Computed values

Q: What does HSE06 hybrid DFT give for In₂AlSc₃N₆ [Cm, no. 8] (remark: doubtful: it includes the strain energy of another functional's geometry)?
A: The mixing energy relative to ScInN₂ and ScAlN₂ in the Cm structure is 39.39 meV per atom.